Q: What does RPBE//rev-vdW-DF2 give for the reaction N2H4* → NH2NH* + H* on Ru(0001) precovered with 3.1 Me-amd per nm² (1.59 nm² cell, Me-amd: N,N'-dimethylacetamidinate)?
A: The reverse activation barrier from the separately adsorbed products is 1.55 eV.

Task: estimate the HSE06 ΔSCF result for a Si atom (bonded to 1 P at 2.26 Å and 3 Si at 2.36 to 2.39 Å; bonded to the added P; 2.1 Å into the Si from the interface) at a Si dangling bond (backed by three Si, a centre of the Pb family) with P in place of the Si (charge 0; 0.9 Å into the Si from the interface) in a stack of Si(001)–Si4O5N2 interface (remark: atoms' shifts narrowly missed their lab check; one small model of the interface; the frozen core made Si's shifts 12% too large in test molecules).
Answer: core-level Si 2p binding-energy shift (relative to the mean line inside the Si without the defect) 0.41 eV

Task: estimate the DFT (r2SCAN) result for an O vacancy holding one H (charge 0; as H on metal; the missing O was bonded to 2 Ga and 1 Zn; nearest metals Ga at 1.7 Å, Zn at 2.0 Å, Ga at 2.3 Å, Zn at 3.0 Å and Zn at 3.4 Å) in amorphous InGaZnO4 of low density (5.24 g/cm³) (remark: not checked against measurements; a learned potential made the glass; it may ionize in a larger cell; this form is never the stable one in HSE06).
Answer: standard deviation of the whole ESR pattern from In, Ga and H hyperfine splittings 159.1 mT, standard deviation of the whole ESR pattern from In, Ga and H hyperfine splittings (without the nucleus that adds most) 41.3 mT and participation ratio of the spin (as a share of a cell of about 170 atoms) 0.052

Q: What does optB86b-vdW on r²SCAN geometries give for Zr migration by the vacancy mechanism in OsAl (Pm-3m) (on Al's site, paired with a vacancy of Al) (remark: not checked against measurements; in the lowest pair an atom of Os has filled the Al vacancy and left its own site empty)?
A: The solute-vacancy binding energy (positive if they attract) is 0.23 eV.

Q: What does RPBE give for a perfect crystal of C11b WSi2 (uniaxially strained normal to (112) at 0 K, clamped laterally, no shear deformation, smallest cell, slip suppressed by construction) (remark: not checked against measurements)?
A: The ideal tensile strength (the highest normal stress) is 32.5 GPa.

Q: What does r²SCAN+rVV10 give for a surface Zr atom (bonded to 6 O and H; 0.9 Å below the adsorbate-free surface's top heavy atom) beside intact adsorbed SiH3(NiPr2) on bare monoclinic ZrO2(-111) (coverage 0.75 per nm²)?
A: The shortest bond length Zr-O is 2.01 Å, the longest bond length Zr-O is 2.36 Å and the bond length Zr-H is 2.07 Å.

Task: estimate the r²SCAN ΔSCF on r²SCAN+rVV10 geometries result for a surface O atom (bonded to H and 2 La; 0.2 Å above the adsorbate-free surface's top heavy atom) beside reacted XeF2 (split into Xe (with no bond to the surface) and 2 × F (on La)) on hexagonal La2O3(0001) hydroxylated to 10.0 OH groups/nm² (0.83 nm⁻² coverage) (remark: its lab check passed, but had no case like this; one of several forms of this termination; the surface is metastable, as it has a lower form; the substrate's O line converged slowly; other products may be lower; a little less sure, as it converged slowly).
Answer: core-level O 1s binding-energy shift (relative to the substrate's own line) 2.02 eV and final-state (screening) part of the O 1s shift (relative to the substrate's own line) 1.43 eV

Q: What does r²SCAN+rVV10 give for Sn(NMe2)4 adsorbed on hydroxylated monoclinic HfO2(001), with 7.6 bridging OH per nm² (adsorbed without dissociation, 0.95/nm²) (remark: at best metastable, as a reacted form is lower in r2SCAN+rVV10)?
A: The net Bader charge on the adsorbate is 0.13 e and the vacuum level shift on adsorption is -0.68 eV.

Task: estimate the binary-encounter-Bethe (BEB) theory on G0W0 levels//ωB97X-D3(BJ) result for gaseous SnCl (name: tin monochloride) (remark: this method missed its lab check).
Answer: peak total electron-impact ionization cross section 8.60 Å²

Q: What does rev-vdW-DF2 give for the H adatom on Br-precovered, Al-terminated Al3Ta(110) (7.2 Br/nm²) (1.4 nm² surface supercell) (remark: the surface itself rearranges; the layer has a lower arrangement that the search missed; may include a further rebuilding of the surface)?
A: The shortest bond from adsorbate H to surface Ta is 1.84 Å and the shortest bond from adsorbate H to surface Al is 2.00 Å.

Task: estimate the r²SCAN ΔSCF on r²SCAN+rVV10 geometries result for a Mn atom (in C3MnO3; bonded to 3 C, and to 2 O of the surface) of the adsorbed product of the step O-H* + Mn(MeCp)(CO)3 → O-Mn(CO)3* + MeCpH on α-cristobalite SiO2(101) with 4.9 single silanols per nm² (coverage 0.61 per nm²) (remark: its lab check passed, but had no case like this; its calibration, in a metal, may not carry over; the product may have lower forms; less sure for a transition metal in a compound).
Answer: core-level Mn 2p3/2 binding energy (from the vacuum level of the adsorbate-free surface, calibrated to one measured line) 646.81 eV

Task: estimate the DFT (r2SCAN) result for an O atom (bonded to 2 Ga and 1 Zn; 3.01 Å from the defect) at an O vacancy (charge +2; the missing O was bonded to 2 Ga and 1 Zn; nearest metals Ga at 1.8 Å, Zn at 2.4 Å, Ga at 2.5 Å, Ga at 3.2 Å and Ga at 3.5 Å) in Ga-Zn-O in the amorphous phase (Ga:Zn at. ratio 5:1) (remark: not checked against measurements; a learned potential made the glass; without the cell's charged background, about 0.2 eV higher per unit of positive charge; with the core hole its sign may differ).
Answer: initial-state O 1s binding-energy shift (relative to its element's mean in the defect-free film) 0.19 eV and initial-state O 1s binding-energy shift (relative to the same atom without the defect) 0.16 eV

Q: What does TASK give for interstitially incorporated H close to where the HfO2/SiO2 stack meets a strained Si0.75Ge0.25(001) layer pseudomorphic to Si (0.6 Å into the Si0.75Ge0.25 from interface 1, the upper (001) face of Si0.75Ge0.25 against SiO2, bonded to 2 Si at charge +1, bonded to 1 Si at charge -1) (remark: one site in one model; its rebonding leaves an atom further out short of a bond; the same calculation in HSE06 missed its lab check)?
A: The effective correlation energy U (charge 0) is -0.42 eV.

Q: What does HISS give for O-vacancy defect near the interface of an amorphous ZrO2 film on amorphous SiO2 (a-ZrO2 side of interface 1, d = 0.3 Å) (remark: one site in one model; a metastable level in HSE06; the same calculation in HSE06 missed its lab check)?
A: The transition level above valence band of amorphous ZrO2 (+1/0) is 3.05 eV.

Q: What does DFT (r2SCAN) give for an In atom (bonded to 6 O; 3.70 Å from the defect) at an O vacancy with one H 2.1 Å away (charge -1; as H on metal; the missing O was bonded to 3 In and 1 Zn; the metals nearest to the vacant site are Zn at 1.7 Å, In at 1.7 Å, In at 2.1 Å, In at 2.6 Å and Zn at 3.6 Å) in amorphous In-Ga-Zn oxide (In:Ga:Zn = 2:1:2) (remark: not checked against measurements; a learned potential made the glass; it may ionize in a larger cell; metals trap two of the electrons, and in HSE06 such forms are almost never as stable as charge +1; without the cell's charged background, about 0.2 eV higher per unit of positive charge; with the core hole its sign may differ)?
A: The initial-state In 1s binding-energy shift (relative to its element's mean in the defect-free film) is 0.29 eV and the initial-state In 1s binding-energy shift (relative to the same atom without the defect) is -0.14 eV.

Q: What does rev-vdW-DF2 give for an ordered monolayer of the thiol C7H8S (R-SH → RS* + H*, R = benzyl, H* on a surface anion) on bare rutile TiO2(110) (5.23 molecules per nm², 2 per cell) (remark: sensitive to the slab's thickness; not every molecule is bonded to the surface; protons moved, so the layer isn't quite the equation's product)?
A: The mean number of bonds to the surface is 0.5 per molecule and the bond length from the molecule's S to the surface's Ti is 2.38 Å.

Task: estimate the rev-vdW-DF2 on r²SCAN+rVV10 geometries result for the reaction Ta-O + HBr → Ta-Br + H-O of one molecule with one Ta-O bond in amorphous Ta2O5 (at one 1.89 Å bond picked for a low transition state, with the attacked Ta bonded to 5 O, and the leaving O to 2 Ta at an angle of 160° to the bond) (remark: the same calculation in r2SCAN+rVV10 missed its lab check on reaction energies; a learned potential made the glass; the search is unsure in glasses with a metal; the molecule splits at another bond first; the attacked bond doesn't fully break).
Answer: reaction energy (from the free gas and the empty glass, negative if favourable) 0.39 eV

Q: What does binary-encounter-Bethe (BEB) theory on G0W0 levels//ωB97X-D3(BJ) give for gaseous CH2Cl (name: chloromethyl radical) (remark: not checked against measurements)?
A: The total electron-impact ionization cross section at 70 eV is 6.29 Å², the total electron-impact ionization cross section at 100 eV is 6.04 Å², the total electron-impact ionization cross section at 200 eV is 4.68 Å², the total electron-impact ionization cross section at 500 eV is 2.69 Å² and the total electron-impact ionization cross section at 1000 eV is 1.62 Å².

Task: estimate the HISS result for near-interface In_As in the HfO2/In-terminated InAs(001) system (1.1 Å into the InAs from interface 2, the lower cation-terminated (001) face of InAs against HfO2, at a site bonded to 4 In, Fermi level at the VBM of InAs, against tetragonal In and grey As) (remark: one site in one model; a hybrid's energy for a metal is a doubtful reference; not checked against measurements).
Answer: formation energy (charge 0) 2.07 eV, formation energy (charge -1) 2.80 eV and formation energy (charge -2) 3.67 eV

Q: What does transition-state theory with Eckart tunneling on PW6B95-D3(BJ)//ωB97X-D3(BJ) give for the gas-phase reaction Al(CH3)3 + HBr → Al(CH3)2Br + CH4 (remark: the same calculation in ωB97M-V missed its lab check on rates; overstated, as the saddle lies below the reactants)?
A: The log10 of the rate constant in cm³ molecule⁻¹ s⁻¹ (100 °C, high-pressure limit) is -12.6, the log10 of the rate constant in cm³ molecule⁻¹ s⁻¹ (200 °C, high-pressure limit) is -12.7, the log10 of the rate constant in cm³ molecule⁻¹ s⁻¹ (300 °C, high-pressure limit) is -12.6 and the log10 of the rate constant in cm³ molecule⁻¹ s⁻¹ (400 °C, high-pressure limit) is -12.6.

Task: estimate the ωB97X-D3(BJ) result for the pre-reaction complex of the gas-phase protolysis IrF6 + CH3C(O)OH → Ir(CH3C(O)O)F5 + HF (on the quartet potential energy surface).
Answer: H-F distance (bond that the reaction forms) 1.20 Å and H-F Mayer bond order (bond that the reaction forms) 0.43

Q: What does DFT-PBEsol give for tantalum atom replacing aluminum at the Σ3 [1-10](112) symmetric tilt grain boundary in RhAl of CsCl type (one solute per 0.87 nm² of boundary area) (remark: not checked against measurements)?
A: The Rice-Wang change in the work of separation per solute atom (negative if embrittling) (solute left where the cleavage finds it) is 0.60 eV.

Q: What does harmonic transition-state theory on r²SCAN+rVV10//rev-vdW-DF2 give for SiIOC(CH3)(CHC(CH3)(O))(ads) → acac(ads) + SiI(ads) on CoSi2(110) (Co/Si-terminated) (acac: acetylacetonate) (remark: the same calculation in rev-vdW-DF2 missed its lab check on barriers; the saddle has no imaginary mode on a rigid slab; the surface itself rearranges; the barrier may be too low, as DFT didn't follow the whole path)?
A: The log10 of the forward rate constant in s⁻¹ (200 °C) is 6.8, the log10 of the forward rate constant in s⁻¹ (300 °C) is 7.8, the log10 of the forward rate constant in s⁻¹ (400 °C) is 8.5 and the log10 of the backward rate constant in s⁻¹ (300 °C, per site at unit coverages) is 5.0.

Task: estimate the HSE06 on r²SCAN geometries result for a Ga atom (bonded to 5 O at 1.87 to 2.13 Å) in In-Ga-O in the amorphous phase (In:Ga at. ratio 1:2) (quenched sample no. 3, free of defects) (remark: such values missed their lab check; a learned potential made the glass).
Answer: quadrupole coupling C_Q of ⁷¹Ga -18.0 MHz